Calculated properties

[r2SCAN+DMFT at 600 K with a fixed double counting, paramagnetic] HfMnGe (P-62m): paramagnetic DMFT band gap = 0.0 eV, maximum root-mean-square z component of the instantaneous local moment in DMFT = 2.46 μB, long-time μ_loc (DMFT) = 1.60 μB
[r2SCAN+DMFT at 600 K with a fixed double counting, paramagnetic] Fe₄Pt (I4/m), double counting: fixed, bands: r2scan, kelvin: 600: paramagnetic DMFT band gap = 0.0 eV, instantaneous on-site magnetic moment m_inst (DMFT) = 2.536 μB
[PBEsol+DMFT at 600 K with no U on the anions, paramagnetic] K2NiF4-type Sr₂CoO₄, double counting: following, bands: pbesol, kelvin: 600: paramagnetic DMFT band gap = 0.0 eV, DMFT mass enhancement = 2.26, DMFT Sommerfeld coefficient per mole of formula units = 78.3 mJ/(mol K²), largest long-time local moment (z component, paramagnetic DMFT) = 1.20 μB, maximum root-mean-square z component of the instantaneous local moment in DMFT = 1.796 μB